cubic MnRhPtSn (space group F-43m) was studied in AM05+SOC, where its density of states within about 0.2 eV of the Fermi energy equals 0.742 states/eV per atom, its largest atomic spin magnetic moment equals 3.784 μ_B and its largest orbital moment magnitude on any atom equals 0.034 μ_B.
Within hybrid DFT (HSE06), ScPt2Zn3 (space group Cmmm) is found to have a computed band gap of 0.00 eV.